First-principles data

At the DFT (r2SCAN) level, VW2 [I4/mmm, #139] shows a resistivity times mean free path, ρλ (in the basal plane) of 8.056 10⁻¹⁶ Ω m² and a resistivity times mean free path, ρλ (along c) of 8.744 10⁻¹⁶ Ω m².
At the r2SCAN+rVV10 level, AgNiSb2 [P-3m1, #164] shows a resistivity times mean free path, ρλ (in the basal plane) of 11.45 10⁻¹⁶ Ω m² and a resistivity times mean free path, ρλ (along c) of 21.76 10⁻¹⁶ Ω m².
According to DFT (r2SCAN), MoSiC2 [R3m, #160] has a resistivity times mean free path, ρλ (in the basal plane) of 15.61 10⁻¹⁶ Ω m² and a resistivity times mean free path, ρλ (along c) of 51.79 10⁻¹⁶ Ω m².
At the DFT (PBEsol) level, Co2Al2Si [P-3m1, #164] shows a resistivity times mean free path, ρλ (in the basal plane) of 8.472 10⁻¹⁶ Ω m², a resistivity times mean free path, ρλ (along c) of 14.29 10⁻¹⁶ Ω m², a Poisson's ratio (Hill average) of 0.255, a longitudinal speed of sound in a polycrystal of 7.645 km/s, a transverse speed of sound in a polycrystal of 4.382 km/s and an elastic Debye temperature of 622.1 K.
According to DFT (PBEsol), YHfB4 [P6/mmm, #191] (1 + 1 superlattice) has a resistivity times mean free path, ρλ (in the basal plane) of 11.44 10⁻¹⁶ Ω m², a resistivity times mean free path, ρλ (along c) of 15.39 10⁻¹⁶ Ω m², a Poisson's ratio (Hill average) of 0.131, a longitudinal speed of sound in a polycrystal of 7.804 km/s, a transverse speed of sound in a polycrystal of 5.085 km/s and an elastic Debye temperature of 753.5 K.
According to DFT (r2SCAN), Ti2PtRe [P4/mmm] has a resistivity times mean free path, ρλ (in the basal plane) of 13.33 10⁻¹⁶ Ω m² and a resistivity times mean free path, ρλ (along c) of 9.216 10⁻¹⁶ Ω m².
At the DFT (r2SCAN) level, SrPtAl2 [R3m, #160] shows a resistivity times mean free path, ρλ (in the basal plane) of 15.78 10⁻¹⁶ Ω m².
At the DFT (PBEsol) level, V2W2CN [I-4m2, #119] shows a resistivity times mean free path, ρλ (in the basal plane) of 10.55 10⁻¹⁶ Ω m², a resistivity times mean free path, ρλ (along c) of 11.28 10⁻¹⁶ Ω m², a Poisson's ratio (Hill average) of 0.255, a longitudinal speed of sound in a polycrystal of 6.486 km/s, a transverse speed of sound in a polycrystal of 3.719 km/s and an elastic Debye temperature of 549.5 K.
At the DFT-LDA level, MoIrPt [I4mm] shows a resistivity times mean free path, ρλ (in the basal plane) of 5.200 10⁻¹⁶ Ω m² and a resistivity times mean free path, ρλ (along c) of 19.88 10⁻¹⁶ Ω m².
At the r2SCAN-L level, fcc Pd (+1.6% uniaxial strain along [111]) shows a resistivity times mean free path, ρλ (in the basal plane) of 4.252 10⁻¹⁶ Ω m², a resistivity times mean free path, ρλ (along c) of 5.172 10⁻¹⁶ Ω m², an energy relative to the unstrained cell of 0.867 meV/atom and a uniaxial stress, positive in tension of 2.472 GPa.
According to DFT (PBEsol), NbSi2C3 [I-4m2, #119] has a resistivity times mean free path, ρλ (in the basal plane) of 12.28 10⁻¹⁶ Ω m², a resistivity times mean free path, ρλ (along c) of 28.92 10⁻¹⁶ Ω m², a Poisson's ratio (Hill average) of 0.333, a longitudinal speed of sound in a polycrystal of 8.370 km/s, a transverse speed of sound in a polycrystal of 4.186 km/s and an elastic Debye temperature of 618.1 K.
At the DFT (PBEsol) level, SrYRu2Si2 [P4mm] shows a resistivity times mean free path, ρλ (in the basal plane) of 22.06 10⁻¹⁶ Ω m², a resistivity times mean free path, ρλ (along c) of 16.89 10⁻¹⁶ Ω m², a Poisson's ratio (Hill average) of 0.214, a longitudinal speed of sound in a polycrystal of 4.529 km/s, a transverse speed of sound in a polycrystal of 2.732 km/s and an elastic Debye temperature of 327.3 K.